Computed values

Formula; Space group; Functional; Formation energy from the elements [eV/atom]
Ag₂HgSiS₃Se; Cm; r2SCAN meta-GGA; -0.4
Ba2MgCrO6; Fm-3m; HSE06 hybrid DFT; -2.2
Lu₄SnC₂Sb; P6̄m2; PET-OMat-S (machine-learned potential); -0.7
In₂Ga₂P₃Sb; R3m; DFT (PBEsol); -0.2
NbPt2; I4/mmm; DFT (PBEsol); -0.7
Al₂Se₂ClBr; Cm; r²SCAN+D3(BJ); -1.3
CdSnS₂; P4/mmm; r2SCAN meta-GGA; -0.5
In3GaTeSeS2; Cm; PET-OMat-S+D3(BJ) (machine-learned potential); -0.5